First-principles data

* the gas-phase dissociation CuCl(thf) → CuCl + THF, thf: tetrahydrofuran: B2GP-PLYP-D3(BJ)//ωB97X-D3(BJ) (remark: not checked against measurements) 0 K bond dissociation energy 1.55 eV
* Si(SiH$_3$)F$_3$ → SiF$_3$ + SiH$_3$ (gas phase): B2GP-PLYP-D3(BJ)//ωB97X-D3(BJ) (remark: not checked against measurements) 0 K bond dissociation energy 3.49 eV
* gas-phase dissociation MeOH → OCH3 + H, parent molecule: methanol: r2SCAN-D4//ωB97X-D3(BJ) (remark: not checked against measurements) 0 K bond dissociation energy 4.15 eV
* TaF$_4$(NH$_2$) → TaF$_4$ + NH$_2$ (gas phase): PBE0-D3(BJ)//ωB97X-D3(BJ) (remark: not checked against measurements) 0 K bond dissociation energy 4.13 eV
* gas-phase WHF$_3$ fragmenting into WHF$_2$ and atomic fluorine: ωB97M-V//ωB97X-D3(BJ) (remark: not checked against measurements; a ground state's spin is unsure) 0 K bond dissociation energy 5.60 eV
* gas-phase dissociation n-C3F7I → CF3CFCF2I + F, parent molecule: heptafluoro-1-iodopropane: PBE0-D3(BJ)//ωB97X-D3(BJ) (remark: not checked against measurements) 0 K bond dissociation energy 4.69 eV
* gas-phase dissociation BF3(thf) → BF2(thf) + F, thf: tetrahydrofuran: ωB97M-V//ωB97X-D3(BJ) (remark: not checked against measurements) 0 K bond dissociation energy 7.53 eV
* gas-phase TaOCl fragmenting into TaO and atomic chlorine: ωB97M-V//ωB97X-D3(BJ) (remark: not checked against measurements; a ground state's spin is unsure; spin-contaminated; lacks the spin-orbit correction) 0 K bond dissociation energy 4.49 eV